Simulation summary

compound  space group  system  theory  remark  result
PdAgZn2  Fm-3m  (110) slab, 8.7 Å thick film  rev-vdW-DF2  doubtful  near-Fermi-level density of states (DOS, window half-width ≈ 0.2 eV) 0.359 states/eV per atom
α-MoB2  -  zirconium-for-molybdenum substitution, 5.56% Zr doping  GGA-PBEsol  -  near-Fermi-level density of states (DOS, window half-width ≈ 0.4 eV) 0.474 states/eV per atom
Ga2Al2P3Sb  P3m1  -  HSE  -  calculated largest energy gap near the Fermi level 0.639 eV; calculated energy gap between occupied and unoccupied states 0.639 eV
β-Ge3N4  P63/m  tantalum-for-germanium substitution, on 1 of 12 sublattice sites  r²SCAN  -  net spin magnetisation per cell 0.944 Bohr magnetons
CaCoNi2Ga4  R-3m  (11-20) slab, 8.0 Å thick film  GGA-PBEsol  -  E_vac − EF 4.3 eV
B4 MgSe  -  hafnium-for-magnesium substitution, on 1 of 24 sublattice sites  r²SCAN  -  substitutional energy 3.2 eV
Ta3Mo  P21/m  -  r²SCAN  -  unit-cell parameter a 5.411 Å; b-axis lattice constant 4.617 Å; lattice constant c 5.646 Å; ρ 15.29 g/cm3; average nearest-neighbour interatomic distance 2.745 Å; lattice angle β of the conventional cell 100.4 °
HfTaS2Se2  P3m1  P substituting for S (next to 3 Hf), 1 in 8  r2SCAN-L  -  near-Fermi-level density of states (DOS, window half-width ≈ 0.4 eV) 0.373 states/eV per atom
MgV2O4  I41/amd  niobium-for-magnesium substitution, on 1 of 4 sublattice sites  r²SCAN  not the ground state  spin polarization near EF 98.57 %; net spin magnetisation per cell 19 Bohr magnetons; largest single-site spin moment (m_max) 1.893 Bohr magnetons
MoSiC2  R3m  (11-20) slab, 6.2 Å thick film  GGA-PBEsol  -  calculated band gap 0.0 eV
rhombohedral In2O3  -  lithium-for-indium substitution, 25% Li doping  GGA-PBEsol  -  net spin magnetisation per cell 2 Bohr magnetons; largest single-site spin moment (m_max) 0.369 Bohr magnetons
K5AuCl4  C2/m  (010) slab, 6.7 Å thick film  PET-OMat-S (machine-learned potential)  -  surface energy per unit area 0.2 J m-2
Sr3MgP  Pm-3m  -  v2-sregTM  -  near-Fermi-level density of states (DOS, window half-width ≈ 0.4 eV) 0.878 states/eV per atom
NaLiZnSe2  C2/m  (001) slab, 7.9 Å thick film  r²SCAN  -  surface energy per unit area 0.3 J m-2
Sn2HfSiO6  R3  2D form, 3 monolayers  HSE  -  calculated band gap 3.0 eV
NiAs-type MgTe  -  germanium-for-tellurium substitution, 2.78% Ge doping  DD-RSH-CAM  -  net spin magnetisation per cell 2 Bohr magnetons; largest single-site spin moment (m_max) 0.723 Bohr magnetons
V4AlSe8  F-43m  neutral interstitial aluminum, simulation box of 26 atoms  HSE  -  near-Fermi-level density of states (DOS, window half-width ≈ 0.4 eV) 0.026 states/eV per atom; spin polarization near EF 97.58 %; net spin magnetisation per cell 17 Bohr magnetons; largest single-site spin moment (m_max) 2.508 Bohr magnetons
Co4NiAl5  P4/mmm  -  MACE-MPA-0 (machine-learned potential)  without LO-TO splitting  highest optical phonon frequency at Γ 366 cm⁻¹
Ca2CuAgTe2F2  P-4m2  -  LAK  doubtful: it includes the strain energy of another functional's geometry  ΔE_mix vs. P4/nmm CaCuTeF and P4/nmm CaAgTeF 25.74 meV per atom
CaPdZnGa  R3m  -  GGA-PBEsol  -  cell volume per atom 20 Å³ per atom
Ir5Pt  Cmmm  (100) slab, 7.7 Å thick film  r2SCAN+SOC  doubtful: it includes the strain energy of another functional's geometry  surface energy per unit area 2.9 J m-2
Cs2AgCl  Cmcm  (001) surface, 19.5 Å film  r²SCAN  -  surface energy per unit area 0.2 J m-2
NbSe2Cl2  P-1  -  LDA  -  calculated minimum direct band gap 1.033 eV
AgSbSe3  C2/m  -  PET-OMat-S (machine-learned potential)  -  cell volume per atom 28 Å³ per atom
ordered PbS0.625Se0.375  Pmm2  neutral interstitial selenium, simulation box of 32 atoms  r²SCAN  -  maximum change in position of a host atom 1.122 Å
YNiGe  Pnma  -  mBEEF  -  near-Fermi-level density of states (DOS, window half-width ≈ 0.4 eV) 0.533 states/eV per atom
Cs2GeBr6  Fm-3m  -  r²SCAN  -  unit-cell parameter a 10.83 Å
Li3NdBi2  P-3m1  (11-20) slab, 4.7 Å thick film  PBEsol+SOC  -  net magnetic moment μ 0.5 Bohr magnetons per atom
SrCO3  Ama2  -  LDA  doubtful  mh* (harmonic average over directions) 3.572 m0
In6P4SbAs  C222  -  mTASK  -  calculated band gap 1.1 eV
Ca2PtP  Amm2  -  HSE  -  near-Fermi-level density of states (DOS, window half-width ≈ 0.2 eV) 0.494 states/eV per atom; mean carrier speed at the Fermi energy 3.594 10⁵ m/s
NbCr2Pd9  P4/mmm  neutral palladium-on-niobium antisite defect, 48-atom cell, μi = μi(pure element)  r²SCAN  -  formation enthalpy 1.8 eV